Calculated properties

We ran DFT-PBEsol on an N vacancy in a TiN(001)–a-SiO2–TiN(001) sandwich containing 1.7 surplus O atoms per nm² (in the electrode's outer plane at interface 1, at a site bonded to 5 Ti, 8.6×10¹³ per cm²) (remark: one site in one model; not checked against measurements) and found that its ΔEf at the gate-electrode Fermi level, N2 molecules as reference is 2.71 eV.

We ran DFT-PBEsol on lanthanum on hafnium's site in a stack of monoclinic HfO2(001) sandwiched between TiN(111) electrodes (2.7 Å from the electrode's outer plane at interface 1, at a site bonded to 6 O, 6.3×10¹³ per cm²) (remark: one site in one model; not checked against measurements) and found that its energy of formation with respect to double hexagonal close-packed lanthanum and hexagonal close-packed hafnium, with the Fermi level set by the electrode is -0.41 eV.

When Nb on Si's site in a stack of amorphous SiO2 between Mo(110) electrodes with 1.8 more O per nm² (2.6 Å from the electrode's outer plane at interface 1, at a site bonded to 4 O, 8.9×10¹³ per cm²) is calculated with DFT-r2SCAN (remark: one site in one model; includes a wider rearrangement of the stack; not checked against measurements), the formation energy at the electrode's Fermi level (against bcc Nb and Si) is 0.20 eV.

When N on O's site in a stack of amorphous HfO2 between Ti3AlC(001) electrodes (8.8 Å from the electrode's outer plane at interface 1, in the amorphous HfO2, at a site bonded to 3 Hf, 7.2×10¹³ per cm²) is calculated with DFT-HSE06 (remark: one site in one model; includes a wider rearrangement of the stack; run without spin; not checked against measurements), the E_form (EF = electrode Fermi level, μ referenced to molecular N2 and O2) is 3.13 eV.